Simulation summary

We ran r2SCAN on Zr₂C (Pnma, #62) and found that its avg. Bader vol. (Zr) is 18.1 Å³ and its avg. Bader vol. (C) is 15.8 Å³. We ran r2SCAN on Nd₂GeB₂O₈ (Pbcn, #60) and found that its avg. Bader vol. (Nd) is 16.0 Å³, its avg. Bader vol. (Ge) is 7.7 Å³, its avg. Bader vol. (B) is 1.2 Å³ and its avg. Bader vol. (O) is 13.1 Å³. When Sr₃Ca₅Mn₅Ti₃O₂₄ (P1, #1) is calculated with r2SCAN+U, the avg. Bader vol. (Sr) is 14.5 Å³, the avg. Bader vol. (Ca) is 11.2 Å³, the avg. Bader vol. (Mn) is 6.6 Å³, the avg. Bader vol. (Ti) is 6.6 Å³ and the avg. Bader vol. (O) is 11.8 Å³. When Ba₃GeO₅ (P4̄3m, #215) is calculated with r2SCAN, the avg. Bader vol. (Ba) is 25.9 Å³, the avg. Bader vol. (Ge) is 8.5 Å³ and the avg. Bader vol. (O) is 17.4 Å³. When BaHgZnF₆ (P312, #149) is calculated with r2SCAN, the avg. Bader vol. (Ba) is 26.8 Å³, the avg. Bader vol. (Hg) is 18.9 Å³, the avg. Bader vol. (Zn) is 8.5 Å³ and the avg. Bader vol. (F) is 16.4 Å³. We ran r2SCAN+rVV10 on C₁₄H₈N₆S₂ (P1̄, #2) and found that its avg. Bader vol. (C) is 9.5 Å³, its avg. Bader vol. (H) is 6.5 Å³, its avg. Bader vol. (N) is 15.8 Å³ and its avg. Bader vol. (S) is 19.9 Å³. When La₂In (P6̄m2, #187) is calculated with r2SCAN, the avg. Bader vol. (La) is 28.9 Å³ and the avg. Bader vol. (In) is 41.9 Å³. When Ge3SCl4 (Cc) is calculated with r2SCAN+rVV10, the avg. Bader vol. (Ge) is 20.7 Å³, the avg. Bader vol. (S) is 29.1 Å³ and the avg. Bader vol. (Cl) is 29.8 Å³. When C₆H₁₀NO₅P (P1̄, #2) is calculated with r2SCAN+rVV10, the avg. Bader vol. (C) is 9.9 Å³, the avg. Bader vol. (H) is 3.9 Å³, the avg. Bader vol. (P) is 2.9 Å³, the avg. Bader vol. (O) is 16.7 Å³ and the avg. Bader vol. (N) is 12.7 Å³. When Ca₃Ni₂Ge₈ (Cmmm, #65) is calculated with r2SCAN, the avg. Bader vol. (Ca) is 14.3 Å³, the avg. Bader vol. (Ni) is 15.7 Å³ and the avg. Bader vol. (Ge) is 22.2 Å³. When PrPdSi (P21/c) is calculated with r2SCAN, the avg. Bader vol. (Pr) is 20.4 Å³, the avg. Bader vol. (Pd) is 22.7 Å³ and the avg. Bader vol. (Si) is 20.1 Å³. When NaErO₂ (C2/c, #15) is calculated with r2SCAN, the avg. Bader vol. (Na) is 8.1 Å³, the avg. Bader vol. (Er) is 12.8 Å³ and the avg. Bader vol. (O) is 15.8 Å³. When Tl3BiNp2S6 (C2/m) is calculated with r2SCAN+rVV10, the avg. Bader vol. (Tl) is 30.1 Å³, the avg. Bader vol. (Bi) is 22.1 Å³, the avg. Bader vol. (Np) is 21.1 Å³ and the avg. Bader vol. (S) is 28.4 Å³. When Sr₂CuO₂I₂ (I4/mmm, #139) is calculated with r2SCAN+U+rVV10, the avg. Bader vol. (Sr) is 17.1 Å³, the avg. Bader vol. (Cu) is 10.9 Å³, the avg. Bader vol. (O) is 13.0 Å³ and the avg. Bader vol. (I) is 44.6 Å³. We ran r2SCAN+rVV10 on Tl₃Tb₂ErSe₆ (C2/m, #12) and found that its avg. Bader vol. (Tl) is 30.3 Å³, its avg. Bader vol. (Tb) is 17.0 Å³, its avg. Bader vol. (Er) is 15.7 Å³ and its avg. Bader vol. (Se) is 33.4 Å³. We ran r2SCAN+rVV10 on Ge2SiSe6 (C2/c) and found that its avg. Bader vol. (Ge) is 15.7 Å³, its avg. Bader vol. (Si) is 8.8 Å³ and its avg. Bader vol. (Se) is 33.3 Å³.